First-principles data

| crystal | symmetry | case | method | remark | result |
|---|---|---|---|---|---|
| LaAuGe | P-6m2 | In substituting for Ge, 1 in 12 | DFT-r2SCAN | - | density of states N(E) averaged over approximately E$_{F}$ ± 0.4 eV 0.561 states/eV per atom |
| Cu$_{2}$Pd$_{5}$Sb | No. 139 | (100) surface, film 6.1 angstroms in thickness | DFT-PBEsol | - | density of states N(E) averaged over approximately E$_{F}$ ± 0.2 eV 0.611 states/eV per atom |
| Cu2CdGeS2Te2 | Fmm2 | neutral Cd-on-Cu antisite, 32-atom cell | DFT-HSE06 | - | calculated largest energy gap near the Fermi level 0.624 eV; calculated HOMO-LUMO energy gap ΔE$_{HL}$ 0.000 eV |
| Nb4Cu3 | Cmmm | Hf substituting for Nb (15-fold site), 1 in 16 | DFT-r2SCAN | - | density of states N(E) averaged over approximately E$_{F}$ ± 0.4 eV 0.849 states/eV per atom |
| TaNb2W3Al2 | C2 | - | DFT-r2SCAN | - | density ρ 12.36 g/cm³; mean nearest-neighbour distance 2.604 angstrom; cell length a 7.154 angstrom; cell parameter along the b axis 7.172 angstrom; lattice constant c 5.092 angstrom; lattice angle β of the conventional cell 90.35 deg |
| cubic O$_{7}$V$_{2}$Zr | No. 205 | hafnium on the vanadium site (Hf$_\text{V}$), 1-in-8 replacement | Hartree-Fock | - | total spin magnetic moment of the cell 1 μB; largest local magnetic moment (spin contribution) 0.462 μB |
| anti-ThCr2Si2-type BiLa$_{2}$O$_{2}$ | - | magnesium on the bismuth site (MgBi), 11.1% Mg-doped | DFT-r2SCAN | - | cell length a 4.095 angstrom; lattice constant c 14.08 angstrom; average distance from the dopant site to its 20 nearest neighbors 3.908 angstrom; per-atom volume change ΔV/V$_{0}$ -0.271 % |
| As$_{2}$CaCu$_{6}$ | No. 123 | neutral copper-on-arsenic antisite defect (CuAs), 36-atom supercell | DFT-r2SCAN | - | density of states N(E) averaged over approximately E$_{F}$ ± 0.4 eV 0.300 states/eV per atom |
| S$_{8}$SnTa$_{2}$W | No. 1 | phosphorus on the sulfur site (PS) (site 4 of 8), 1-in-16 replacement | SOGGA11 | - | density of states N(E) averaged over approximately E$_{F}$ ± 0.4 eV 0.311 states/eV per atom |
| Cu$_{2}$In$_{2}$NiRhZr$_{2}$ | No. 115 | neutral rhodium vacancy (VRh), 32-atom simulation cell, with respect to the elemental phases | DFT-PBEsol | - | E$_{form}$ 1.51 eV |
| CuLaRhZn | No. 160 | - | DFT-PBEsol | - | density of states N(E) averaged over approximately E$_{F}$ ± 0.2 eV 0.498 states/eV per atom; ⟨v$_{F}$⟩ 4.221 10⁵ m/s; Voigt–Reuss–Hill shear modulus 29.57 GPa; polycrystalline Young's modulus (Hill) 79.45 GPa; elastic stiffness constant C$_{11}$ 135.9 GPa; elastic stiffness constant C$_{12}$ 64.57 GPa |
| MgSc2Ge2 | P4/mbm | neutral C interstitial, 30-atom cell | HISS | - | density of states N(E) averaged over approximately E$_{F}$ ± 0.4 eV 0.245 states/eV per atom |
| HgISbTe | No. 8 | (010) surface, film 8.5 angstroms in thickness | HISS | - | CBM depth below vacuum 3.91 eV |
| AgInS$_{5}$Zn$_{3}$ | No. 1 | antimony on the sulfur site (SbS) (site 2 of 10), 1-in-20 replacement | r²SCAN+D3(BJ)-ATM | - | total spin magnetic moment of the cell 1 μB; largest local magnetic moment (spin contribution) 0.269 μB |
| CaO$_{6}$V$_{2}$ | No. 12 | lead on the vanadium site (Pb$_\text{V}$), 1-in-6 replacement | PBEsol+SOC | - | total spin magnetic moment of the cell 0.999 μB; largest local magnetic moment (spin contribution) 0.658 μB; largest orbital moment magnitude on any atom 0.001 μB |
| Al$_{8}$NiY$_{2}$ | No. 123 | - | DFT-PBEsol | - | density of states N(E) averaged over approximately E$_{F}$ ± 0.4 eV 0.314 states/eV per atom |
| AsNb$_{2}$P$_{7}$Ta$_{2}$ | No. 1 | - | PET-OMat-S (machine-learned potential) | - | Voigt–Reuss–Hill shear modulus 81.75 GPa; polycrystalline Young's modulus (Hill) 204.1 GPa; maximum zone-centre phonon frequency ω$_{max}$ of the modelled cell 372.2 1/cm; TaNbAs$_{4}$–TaNbP$_{4}$ mixing energy (Cm endmembers as reference) 5.264 meV/atom; Poisson's ratio from the Hill-averaged bulk and shear moduli 0.249; speed of sound (longitudinal, polycrystalline) 5.892 km s⁻¹ |
| B$_{2}$Ir$_{3}$ | No. 43 | - | DFT-r2SCAN | - | cell length a 10.11 angstrom; cell parameter along the b axis 12.09 angstrom; lattice constant c 3.887 angstrom |
| Ag$_{8}$Cu$_{2}$Mn | No. 12 | - | DFT-PBEsol | - | density ρ 10.15 g/cm³; mean nearest-neighbour distance 2.725 angstrom; cell length a 14.19 angstrom; cell parameter along the b axis 3.983 angstrom; lattice constant c 6.316 angstrom; lattice angle β of the conventional cell 106.7 deg |
| Cu$_{2}$PtC$_{6}$N$_{8}$H$_{6}$ | No. 164 | neutral hydrogen vacancy (VH), 69-atom supercell | DFT-r2SCAN | - | total spin magnetic moment of the cell 1 μB; largest local magnetic moment (spin contribution) 0.418 μB |
| Ir$_{2}$O$_{6}$Y | No. 162 | - | DFT-PBEsol | not the ground state | ΔE$_{f}$ -1.54 eV per atom |
| S$_{5}$Sc$_{5}$Se | No. 2 | - | DFT-PBEsol | doubtful: it relaxed to a cell whose proportions differ from the given one's by over 8% | atomic volume 18.9 Å^3/atom |
| Ta$_{2}$Te$_{3}$ | - | sulfur on the tellurium site (STe) (site 2 of 3) in a sheet, 1-in-18 replacement | PET-OMat-S (machine-learned potential) | - | substitution energy -0.89 eV |
| C$_{2}$Mo$_{3}$N$_{2}$Nb | No. 187 | neutral nitrogen vacancy (VN), 32-atom supercell | DFT-HSE06 | - | density of states N(E) averaged over approximately E$_{F}$ ± 0.4 eV 0.236 states/eV per atom |
| Ga$_{7}$InPSb$_{7}$ | No. 8 | neutral antimony vacancy (VSb) (site 3 of 7), 32-atom simulation cell, with respect to the elemental phases | PET-OMAD-S (machine-learned potential) | - | E$_{form}$ 2.51 eV |
| In2S3 | R-3c | Fe substituting for In, 1 in 16 | DFT-PBEsol | doubtful: two programs disagree under PBEsol | total spin magnetic moment of the cell 5 μB; largest local magnetic moment (spin contribution) 3.571 μB |
| Fe$_{7}$Ni$_{6}$Pt | No. 123 | - | DFT-PBEsol | - | density of states N(E) averaged over approximately E$_{F}$ ± 0.4 eV 0.810 states/eV per atom; spin polarisation of the electronic states near the Fermi level -34.45 %; largest local magnetic moment (spin contribution) 2.650 μB |
| ScRuIn | - | (10-10) film, about 11 Å thick (on the ordered crystal's own axes) | HSE03 | - | calculated band gap E$_{g}$ 0.00 eV |
| C$_{2}$InSZr$_{4}$ | No. 187 | - | SevenNet-0 (machine-learned potential) | - | elastic stiffness constant C$_{44}$ 48.25 GPa; Poisson's ratio from the Hill-averaged bulk and shear moduli 0.331; speed of sound (longitudinal, polycrystalline) 5.471 km s⁻¹; S-wave velocity of the polycrystalline material 2.753 km s⁻¹; elastic Debye temperature θ$_{D}$ 356.5 K |
| Al$_{2}$NiTi | No. 123 | (110) surface, film 10.0 angstroms in thickness | DFT-r2SCAN | - | density of states N(E) averaged over approximately E$_{F}$ ± 0.2 eV 0.718 states/eV per atom |
| C$_{5}$Hf$_{4}$Mo | No. 166 | neutral carbon interstitial (C$_\text{i}$), 30-atom supercell | r²SCAN+SOC | - | density of states N(E) averaged over approximately E$_{F}$ ± 0.4 eV 0.204 states/eV per atom |
| CNbSnV | No. 187 | (11$\bar{2}$0) surface, film 7.9 angstroms in thickness | DFT-PBEsol | - | WF 4.00 eV |